First-principles data

Formula & Symmetry & System & Method & Remark & Result \\
\hline
3C-SiC & F-43m & B on C's site next to interstitial H, in its lowest form at each charge & HSE06 & not checked against measurements & change in formation energy at a hydrostatic volume change of -1.5% (charge 0) 137 meV; change in formation energy at a hydrostatic volume change of +1.5% (charge 0) -135 meV; change in formation energy at -2% biaxial strain in the (001) plane in the most favourable orientation (charge 0) 189 meV; change in formation energy at +2% biaxial strain in the (001) plane in the most favourable orientation (charge 0) -331 meV; change in formation energy at -1% strain under uniaxial stress along [110] in the most favourable orientation (charge 0) 50 meV; change in formation energy at +1% strain under uniaxial stress along [110] in the most favourable orientation (charge 0) -99 meV \\
c-Si & - & substitutional Ta (Ta_Si), lowest formation energy configuration for each q & HSE06 & - & change in formation energy at a hydrostatic volume change of -1.5% (charge -1, Fermi level at the valence band top) 90 meV; change in formation energy at a hydrostatic volume change of +1.5% (charge -1, Fermi level at the valence band top) -89 meV; change in formation energy at -2% biaxial strain in the (001) plane in the most favourable orientation (charge -1, Fermi level at the valence band top) 26 meV; change in formation energy at +2% biaxial strain in the (001) plane in the most favourable orientation (charge -1, Fermi level at the valence band top) -339 meV; change in formation energy at -1% strain under uniaxial stress along [110] in the most favourable orientation (charge -1, Fermi level at the valence band top) -43 meV; change in formation energy at +1% strain under uniaxial stress along [110] in the most favourable orientation (charge -1, Fermi level at the valence band top) -78 meV \\
monoclinic HfO2 & P21/c & Si on Hf's site next to interstitial F, in its lowest form at each charge & HSE06 & not checked against measurements & change in formation energy at a hydrostatic volume change of -1.5% (charge -1, Fermi level at the valence band top) 317 meV; change in formation energy at a hydrostatic volume change of +1.5% (charge -1, Fermi level at the valence band top) -287 meV; change in formation energy at -2% biaxial strain in the (001) plane (charge -1, Fermi level at the valence band top) 244 meV; change in formation energy at +2% biaxial strain in the (001) plane (charge -1, Fermi level at the valence band top) -398 meV; change in formation energy at -1% strain under uniaxial stress along [100] (charge -1, Fermi level at the valence band top) 126 meV; change in formation energy at +1% strain under uniaxial stress along [100] (charge -1, Fermi level at the valence band top) -132 meV \\